Simulation summary

DFT-PBE gives AgCuSn2 (space group P-3m1) a N(E) within ~0.2 eV of EF of 0.345 states/eV per atom and a mean Fermi velocity ⟨vF⟩ of 10.57 10⁵ m/s.